First-principles data

1. orthorhombic ordered MgS0.2Se0.8 (space group Immm, No. 71): HSE computed band gap 2.69 eV
2. orthorhombic Zr4TiTaN6 (space group Amm2, No. 38), +1% biaxial strain in the (100) plane: PBEsol+DMFT computed band gap 0.00 eV